Within r2SCAN+rVV10, rearranged fluorinated monoclinic HfO2(-111) with surface F, after 2-for-1 replacement of oxygen by fluorine (2.3 O replaced per nm²) (surface unit cell of 1.31 nm²) (remark: a rebuilt layer, which a real surface needn't reach) is found to have a highest occupied state of the slab's upper half relative to the vacuum level of -9.19 eV and a CBM of the slab's upper half vs. vacuum of -3.67 eV.
The reaction Si-Si + H2O → Si-OH + H-Si of one molecule with one Si-Si bond in a-SiC:H (42 at.% H, Si40C44H60) (lowest of all such bonds tested) was studied in r2SCAN on r2SCAN+rVV10 geometries (remark: the same calculation in r2SCAN+rVV10 missed its lab check on reaction energies; the glass is a bond-switching model), where its energy change on reaction, starting from the free gas and the gas-free glass (negative when favoured) equals -1.40 eV.
Within r2SCAN+rVV10, the reaction Mo(C6H6)2 → C12H11Mo* + H* (by C-H scission) at a full inhibitor layer of aniline (bound by aniline → C6H6N* + ½ H2; 2.0 per nm²), less one molecule per cell, on clean tungsten (110) surface (1.48 nm² surface unit cell) (remark: an unconfirmed saddle) is found to have an atoms-in-molecules (AIM) charge of the reacting W atom at the transition state of 0.30 e, an atoms-in-molecules (AIM) charge of the reacting C atom at the transition state of -0.43 e and an atoms-in-molecules (AIM) charge of the reacting H atom at the transition state of -0.15 e.
Within r2SCAN-D4//ωB97X-D3(BJ), gaseous BMe(NEtMe) (name: (ethylmethylamido)(methyl)boron) (remark: not checked against measurements; more diffuse functions might bind the anion more; the ion is at best metastable) is found to have an adiabatic electron affinity of -0.27 eV and a first VDE of the corresponding monoanion of -0.06 eV.
the aqueous conversion of [Cu(C3H3NS)(H2O)3]⁺ (distorted tetrahedral, singlet, ligand bound by 1 ring N) to [Cu(C3H3NS)(H2O)]⁺ (linear, singlet, ligand bound by 1 ring N) (balanced by liquid water; ligand, in any protonation state: thiazole) was studied in LC-ωPBE-D3(BJ)/SMD//B3LYP-D4 with no outer waters (remark: not checked against measurements), where its ΔG° at 25 °C equals -17.6 kJ/mol.
gaseous MoCl2I (name: dichloroiodomolybdenum) was studied in B2GP-PLYP-D3(BJ)//ωB97X-D3(BJ) (remark: not checked against measurements; spin-contaminated), where its vertical IE equals 8.74 eV.
Within rev-vdW-DF2, BH2F(a) → BH2(a) + F(a) on the Mo(111) facet (remark: this method missed its lab check) is found to have an activation energy (E_a) relative to the adsorbed reactant state of 0.09 eV and a transition-state level on the energy profile, with the gas-phase reactant as zero of -1.87 eV.
the gas-phase dissociative ionization e⁻ + RuO → Ru⁺ + O + 2 e⁻ was studied in B2GP-PLYP-D3(BJ)//ωB97X-D3(BJ) (remark: not checked against measurements; includes a large, rough spin-orbit shift; an atom's spin-orbit lowering may be too small), where its E_th (thermochemical, 0 K) equals 12.10 eV.
Within r2SCAN-D4/SMD//B3LYP-D4, the aqueous GeH(GeH3)2–H + F⁻ reaction (Ge–H scission, cluster model of germanium) (with 3 extra water molecules treated explicitly, 1 mol L⁻¹ etchant, direct pathway involving no adduct) (remark: this method missed its lab check; the change with temperature is unreliable; ωB97M-V's barriers for Ge and SiGe are far above those from measured etch rates) is found to have a log10(k_Eyring/s⁻¹) per bond at 80 °C with 1 mol/L etchant of -11.7.
Within GGA-PBEsol, KTaO3 (structure type: defect pyrochlore) (no external stress) (remark: not checked against measurements; the defect-pyrochlore cell's phonons weren't tested) is found to have an energy difference ΔE relative to the perovskite structure of 220.4 meV per formula unit.
Within harmonic transition-state theory on rev-vdW-DF2, CHCHCHCCH(a) → CHCCHCHC(a) + H(a) on the Cu(111) facet (remark: this method missed its lab check on barriers) is found to have a log10 of the forward rate constant in s⁻¹ at 200 °C of 2.7, a log10 of the forward rate constant in s⁻¹ at 300 °C of 4.5, a log10 of the forward rate constant in s⁻¹ at 400 °C of 5.8 and a log10 of the reverse rate constant in s⁻¹ at 300 °C, per site at unit coverages of 8.1.
Within r2SCAN meta-GGA, an In atom (bonded to 5 O and 1 H; to 6 O without the defect; 2.17 Å from the defect) at an O vacancy holding one H (charge +1; as H on metal; the missing O was bonded to 2 In, 1 Ga and 1 Zn; nearest metals Ga at 1.9 Å, In at 2.4 Å, In at 2.5 Å, Zn at 2.6 Å and In at 3.4 Å) in amorphous InGaZnO_x (In/Ga/Zn molar ratio 3/1/1) (remark: not checked against measurements; a learned potential made the glass; without the cell's charged background, about 0.2 eV higher per unit of positive charge; with the core hole its sign may differ) is found to have an initial-state ΔBE(In 1s) vs. the In mean in the defect-free film of 0.13 eV and an initial-state contribution to the In 1s binding energy shift, referenced to the same atom with no defect present of 0.48 eV.